compound; space group; theory; doping-limit window width [eV]
calcium thulium telluride (CaTm2Te4); P2/m, no. 10; derived from HSE06, and from the study of doping limits (r2SCAN+rVV10, against HSE06's band edges); 1.45